First-principles data

When the (11-26) facet of tin(II) sulfide (R3m) is calculated with r²SCAN+rVV10 (remark: perhaps lowered by a distortion), the E_surf is 0.33 J m-2. When Rb₁₀Cu₂Cd₃Sn₃Sb₂ (Cmcm) is calculated with HSE06 hybrid DFT, the computed band gap is 0.55 eV. We ran r2SCAN meta-GGA on SrYMgCoO₆ (Pc) and found that its V/N is 11.1 Å^3/atom. When ZnAlON (Pmc2₁) is calculated with HSE06 hybrid DFT, the net spin moment is 0.00 μB per atom. When LiCuTe (F-43m) is calculated with r2SCAN meta-GGA, the E_form is -0.56 eV atom⁻¹. We ran r²SCAN+rVV10 on Ba₂WO₄(O₂) (P2₁/c) and found that its theoretical density is 6.44 g/cm3 and its cohesive energy is 5.87 eV atom⁻¹. We ran HSE06 with spin-orbit coupling where it matters, at 300 K on lead perrhenate (P-3m1) and found that its hole density-of-states effective mass (HSE06) is 3.88 mₑ. We ran r2SCAN meta-GGA on Fe₃Rh₂Ir₃ (P4/mmm) and found that its V/N is 13.4 Å^3/atom.